First-principles data

formula, space group, system, theory, remark, result
HfZr2TiSi8, Cm, +6.75% shear strain between [001] and [010], PET-MAD-S 1.6 (machine-learned potential), -, strain energy 24.36 meV/atom; τ 7.203 GPa
tetragonal cobalt nickel silicide (CoNiSi₄), #123, under biaxial strain of +0.5% in the (001) plane, GFN1-xTB (tight binding), -, strain energy 0.239 meV/atom; half-trace of the in-plane stress tensor (compression negative) 0.630 GPa
monoclinic TaNb₅Mo₆Al₄ intermetallic, #5, under biaxial strain of -1.2% in the (001) plane, PBE, -, strain energy 6.668 meV/atom; half-trace of the in-plane stress tensor (compression negative) -5.177 GPa
tetragonal NiFe intermetallic, #129, under biaxial strain of +1% in the (110) plane, PET-OMat-S (machine-learned potential), -, strain energy 0.690 meV/atom; half-trace of the in-plane stress tensor (compression negative) 0.949 GPa
zinc-blende InP, F-43m, "+2.4% biaxial strain in the (001) plane, other dimensions held", PBEsol, -, strain energy 12.74 meV/atom; half-trace of the in-plane stress tensor (compression negative) 3.178 GPa
monoclinic yttrium scandium indium nitride (YScInN₃), #8, applied [001]–[010] shear of +3%, PET-OMat-S (machine-learned potential), -, strain energy 3.981 meV/atom; τ 3.209 GPa
trigonal cesium bismuth rhenium oxide (CsBiRe₂O₈), #164, under biaxial strain of -3% in the (0001) plane, PET-OMAD-S (machine-learned potential), -, strain energy 3.492 meV/atom; half-trace of the in-plane stress tensor (compression negative) -0.745 GPa
SiGe5N8, Cc, -1.6% biaxial strain in the (001) plane, r²SCAN, -, strain energy 7.606 meV/atom; half-trace of the in-plane stress tensor (compression negative) -6.415 GPa
monoclinic C5 Ge1 Pb5 Sn1, #8, "+3% biaxial strain in (001), no Poisson relaxation", PBEsol, -, strain energy 20.64 meV/atom; half-trace of the in-plane stress tensor (compression negative) 5.314 GPa
monoclinic Al1 As2 Ga4 In1 P4, #8, under biaxial strain of -1% in the (100) plane, GFN1-xTB (tight binding), -, strain energy 2.049 meV/atom; half-trace of the in-plane stress tensor (compression negative) -1.457 GPa
O3-NaRhO₂, -, under biaxial strain of -1.5% in the (0001) plane, PBEsol, -, strain energy 4.891 meV/atom; half-trace of the in-plane stress tensor (compression negative) -4.688 GPa
Fe2PtNi, Pmmm, -1.6% biaxial strain in the (010) plane, EAM (force field), -, strain energy 1.988 meV/atom; half-trace of the in-plane stress tensor (compression negative) -1.804 GPa
tetragonal gallium aluminum phosphide (GaAlP₂), #115, +1.6% axial strain along [100] at fixed cross-section, GFN1-xTB (tight binding), -, strain energy 2.182 meV/atom; axial stress under uniaxial loading (tensile positive) 1.963 GPa
monoclinic Ge1 N8 Si2 Sn3, #6, under biaxial strain of +1.5% in the (100) plane, r²SCAN, -, strain energy 5.261 meV/atom; half-trace of the in-plane stress tensor (compression negative) 4.233 GPa
wurtzite BN, -, under biaxial strain of -3% in the (101̄0) plane, PBE, -, strain energy 37.80 meV/atom; half-trace of the in-plane stress tensor (compression negative) -34.44 GPa
Ge1 Sb2 Se4, -, "two-dimensional crystal, in-plane uniaxial ε = -1%, ⊥ shortest lattice translation", rev-vdW-DF2, -, "strain energy 0.548 meV/atom; in-plane uniaxial stress (+ tensile, − compressive) -0.876 N/m"
cubic sodium hydride (NaH), #225, "+2% biaxial strain in (001), no Poisson relaxation", PBE, -, strain energy 1.813 meV/atom; half-trace of the in-plane stress tensor (compression negative) 1.021 GPa
hcp Co, -, under biaxial strain of +1.2% in the (0001) plane, PET-OMat-S (machine-learned potential), -, strain energy 3.472 meV/atom; half-trace of the in-plane stress tensor (compression negative) 4.239 GPa
wurtzite AlN, #186, under biaxial strain of +3% in the (0001) plane, MEAM (force field), -, strain energy 17.37 meV/atom; half-trace of the in-plane stress tensor (compression negative) 8.063 GPa
InGa2Al2Sb5, Imm2, -2% biaxial strain in the (100) plane, MACE-MPA-0 (machine-learned potential), -, strain energy 7.633 meV/atom; half-trace of the in-plane stress tensor (compression negative) -2.000 GPa
hexagonal TiAl intermetallic, #187, under biaxial strain of -2% in the (0001) plane, EAM (force field), -, strain energy 7.426 meV/atom; half-trace of the in-plane stress tensor (compression negative) -3.647 GPa
HfSnS4, Cmmm, +1% biaxial strain in the (001) plane, PBE, -, strain energy 1.469 meV/atom; half-trace of the in-plane stress tensor (compression negative) 1.077 GPa
cubic Ba1 O6 Sr1 Ti1 Zr1, #216, under biaxial strain of -1.6% in the (001) plane, rigid-ion Morse (force field), -, strain energy 6.692 meV/atom; half-trace of the in-plane stress tensor (compression negative) -5.155 GPa
rhombohedral scandium indium nitride (ScInN₂), #166, under biaxial strain of +1% in the (101̄0) plane, PET-OMAD-S+D3(BJ) (machine-learned potential), -, strain energy 2.756 meV/atom; half-trace of the in-plane stress tensor (compression negative) 3.755 GPa
monoclinic C1 N2 Nb4 Ta2, #5, +1% axial strain along [001] at fixed cross-section, PET-OMat-S (machine-learned potential), -, strain energy 1.645 meV/atom; axial stress under uniaxial loading (tensile positive) 3.768 GPa
beta-quartz SiO₂, -, under biaxial strain of -2% in the (0001) plane, Tersoff (force field), -, strain energy 3.687 meV/atom; half-trace of the in-plane stress tensor (compression negative) -2.053 GPa
tetragonal barium zirconium titanium oxide (Ba₂ZrTiO₆), #123, under biaxial strain of -1% in the (001) plane, PBE, -, strain energy 3.092 meV/atom; half-trace of the in-plane stress tensor (compression negative) -3.400 GPa
monoclinic Ge1 O4 Si1, #5, -1.5% [100] uniaxial strain, PET-MAD-S 1.6 (machine-learned potential), -, strain energy 0.669 meV/atom; axial stress under uniaxial loading (tensile positive) -0.907 GPa
orthorhombic cobalt nickel silicide (CoNi₄Si₁₀), #71, under biaxial strain of -2.4% in the (001) plane, PBEsol, doubtful, strain energy 14.46 meV/atom
trigonal CoNiAl intermetallic, #156, under biaxial strain of -1.5% in the (101̄0) plane, EAM (force field), -, strain energy 4.698 meV/atom; half-trace of the in-plane stress tensor (compression negative) -4.353 GPa
rhombohedral Ge3 Ru4 Si1, #146, "-2.25% biaxial strain in (0001), no Poisson relaxation", r²SCAN, -, strain energy 23.14 meV/atom; half-trace of the in-plane stress tensor (compression negative) -12.20 GPa
rhombohedral Bi1 Sb1 Se2 Te1, #160, under biaxial strain of -1.5% in the (0001) plane, LDA, -, strain energy 3.539 meV/atom; half-trace of the in-plane stress tensor (compression negative) -1.362 GPa